Simulation summary

- grain-boundary diffusion of Re along the Σ11 (113)[1-10] symmetric tilt boundary of fcc Ir: DFT (r2SCAN) (remark: this method missed its lab check) relative energy of substitutional Re, referenced to the most stable Re state there 0.00 eV, E(Re_Ir + V_Ir pair) − E(most stable Re state there) 1.46 eV